Calculated properties

[LDA] S3W (space group P4/ncc), ultrathin sheet, 1 layer thick (remark: doubtful: it includes the strain energy of another functional's geometry): ΔEf = -0.40 eV/atom
[GGA-PBE] ordered In2S2Te0.5Se0.5 (space group P1): ΔEf = -0.44 eV/atom
[GGA-PBE] rock-salt NZr (space group Fm-3m): ΔEf = -1.76 eV/atom; vs experimental value: formation enthalpy = -365.3 kJ/mol (fcc metal lattice, 298 K)
[GGA-PBE] GeHgSe2 (space group Pmn21) (remark: doubtful: it relaxed to a cell whose proportions differ from the given one's by over 8%): ΔEf = -0.14 eV/atom